Simulation summary

We ran PBE on HfZrCN (No. 123) (pressure: 4.5 GPa) (remark: without LO-TO splitting) and found that its highest optical phonon frequency at Γ is 553 cm⁻¹. We ran PBEsol on ordered Ta0.25Nb0.75Co2 (No. 160) and found that its total magnetic moment per atom is 0.20 μ_B/atom. We ran SevenNet-0 (machine-learned potential) on RuPd (No. 221) and found that its total energy with respect to the P4/mmm structure is 230.3 meV atom⁻¹. We ran LDA on CdPbAsCl (No. 156) (pressure: 1.5 GPa) and found that its theoretical band gap is 0.00 eV. We ran MACE-MPA-0 (machine-learned potential) on CrAl2B6 (No. 166) and found that its mean atomic volume is 8.1 Å3/atom. We ran PW91 on HgZn3S4 (Pm) (at 4.5 GPa) and found that its theoretical direct gap E_g,dir is 1.345 eV. When Ru3AuAlB7 (No. 6) is calculated with PBEsol, the lattice parameter a is 4.027 Å, the b is 2.913 Å, the c is 10.30 Å, the density ρ is 8.300 g cm⁻³, the average nearest-neighbor distance is 1.989 Å and the conventional unit cell angle β is 94.04 degrees. When Mg4Sn3SiAs8 (No. 156) is calculated with PBE, the density of states N(E) averaged over approximately E_F ± 0.4 eV is 0.166 states/eV per atom, the Hill shear modulus is 17.22 GPa, the VRH-averaged elastic modulus E is 45.73 GPa, the elastic modulus C11 is 73.46 GPa, the elastic modulus C12 is 40.73 GPa and the elastic modulus C13 is 23.72 GPa. We ran r²SCAN+rVV10 on ordered GaTe0.5Se0.5 (No. 186) and found that its formation energy from the elements is -0.51 eV atom⁻¹. We ran LDA on ordered Sc0.5Ga0.5N (No. 8) and found that its lattice parameter a is 11.32 Å, its b is 3.354 Å, its c is 7.685 Å, its density ρ is 4.906 g cm⁻³, its average nearest-neighbor distance is 1.967 Å and its conventional unit cell angle β is 96.90 degrees. Experimentally, HgS (P3221) has a C13 of 8.66 GPa (α (cinnabar), single crystal, constant electric field), a C33 of 48.6 GPa (α, 300 K), a C44 of 21.4 GPa (α (cinnabar), single crystal, constant electric field), a longitudinal speed of sound of 2.4 km/s (cinnabar) and a transverse speed of sound of 1.27 km/s (cinnabar). We ran LDA on cinnabar (HgS) and found that its elastic modulus C13 is 31.49 GPa, its elastic modulus C33 is 72.42 GPa, its elastic modulus C44 is 23.60 GPa, its Poisson's ratio (Hill) is 0.296, its v_L (polycrystal) is 2.703 km/s and its polycrystalline transverse sound velocity is 1.456 km/s. We ran r²SCAN+D3(BJ) on WNbO4 (P-6m2) (-3% biaxial strain in the (0001) plane) and found that its density of states N(E) averaged over approximately E_F ± 0.2 eV is 0.423 states/eV per atom. We ran PBE on GaTaC2 (No. 186) and found that its density ρ is 8.169 g cm⁻³, its average nearest-neighbor distance is 2.035 Å, its lattice parameter a is 3.439 Å, its c is 10.90 Å and its ⟨d⟩ from the Ta site to its 4 NNs is 2.064 Å. We ran LDA on MnFeAl2Sn2 (No. 115) (-3.6% biaxial strain parallel to (001), zero out-of-plane strain) and found that its theoretical band gap is 0.00 eV. When LuScSi2O7 (No. 5) is calculated with r2SCAN, the m_h* (harmonic average over directions) is 3.104 m_0. We ran HSE06 on La2ScAlO6 (I4/m) (+1% biaxial strain in the (001) plane) and found that its theoretical direct gap E_g,dir is 5.045 eV. We ran PBEsol on CoRuAl2 (No. 123) (under uniaxial strain of +1.5% in the [001] direction) and found that its min. optical phonon freq. at Γ (imag. as negative) is 180.7 cm⁻¹. We ran PET-OMat-S (machine-learned potential) on CeHf (No. 166) and found that its formation energy from the elements is 0.17 eV atom⁻¹. When a sheet of ZrSnSe4 (uniaxially strained in-plane by +4.8%, normal to a shortest lattice vector, remaining dimensions unchanged) is calculated with PBE, the density of states N(E) averaged over approximately E_F ± 0.2 eV is 0.193 states/eV per atom. In experiments on Mg2SiO4 (forsterite, Pnma), the band gap is 8.7 eV (300 K, normal-incidence specular reflectance). We ran LDA on Mg2SiO4 (No. 55) and found that its theoretical band gap is 4.57 eV. Experiment gives HfZn2 (Fd-3m) a Debye temperature of 289 K (cubic Laves, MgCu2 type, calorimetric, low-temperature heat capacity). We ran MACE-MPA-0 (machine-learned potential) on C15 HfZn2 (Fd-3m) and found that its v_L (polycrystal) is 4.217 km/s, its polycrystalline transverse sound velocity is 2.388 km/s and its elastic Debye temperature θ_D is 310.9 K. When Cr3Si-type Nb3Pt (+2% biaxial strain parallel to (001), zero out-of-plane strain) is calculated with PET-OMat-S (machine-learned potential), the elastic strain energy is 19.89 meV atom⁻¹ and the avg. in-plane stress (+ = tension) is 8.736 GPa. Experiment gives Pb0.5Sr0.5TiO3 (alloy) an optical gap of 3.55 eV (film). When PbSrTi2O6 (No. 38) is calculated with HSE06, the theoretical band gap is 3.52 eV. When CuCo4AlSe8 (No. 216) (under uniaxial strain of -1.5% in the [111] direction) is calculated with PBE, the lattice parameter a is 10.12 Å, the density ρ is 6.150 g cm⁻³, the average nearest-neighbor distance is 2.388 Å, the shortest Co–neighbor distance in the first coordination shell is 2.358 Å, the d_max from Co to its first coordination shell is 2.437 Å and the mean strain normal to the load axis is 0.414 %. Experimentally, ScN (Fm-3m) has a band gap of 0.9 eV. When h-ScN (P63/mmc) is calculated with HSE06+D3(BJ)-ATM, the theoretical band gap is 1.52 eV. We ran r2SCAN on MnPb (No. 198) and found that its total magnetic moment per atom is 1.82 μ_B/atom. When Pb2ScTaO6 (No. 38) is calculated with RPBE (remark: doubtful), the average electron effective mass is 0.41 m_0. When Cu2CdSnO4 (No. 164) is calculated with PBE+D3(BJ) (remark: doubtful: it includes the strain energy of another functional's geometry), the formation energy from the elements is -0.77 eV atom⁻¹. We ran Tersoff (force field) on Si5Ge3 (P-43m) (-2.25% uniaxial strain along [110], other dimensions held) (remark: without LO-TO splitting) and found that its highest optical phonon frequency at Γ is 518 cm⁻¹. We ran LDA on AuAg2Sb3 (Amm2) and found that its formation energy from the elements is 0.16 eV atom⁻¹. When SnHfO4 (No. 65) is calculated with LDA, the mean atomic volume is 12.0 Å3/atom. Experiment gives GaAs (F-43m) a shear modulus of 48.7 GPa, a Young's modulus of 117 GPa, a Poisson's ratio of 0.24, a microindentation hardness of 720 kgf/mm² and a longitudinal speed of sound of 5.09 km/s (298 K). When GaAs (No. 166) is calculated with PET-MAD-S 1.6 (machine-learned potential), the Hill shear modulus is 37.37 GPa, the VRH-averaged elastic modulus E is 93.43 GPa, the energy relative to zinc blende is 144.9 meV atom⁻¹, the Poisson's ratio (Hill) is 0.250, the Vickers hardness (empirical model) is 5.643 GPa and the v_L (polycrystal) is 4.634 km/s.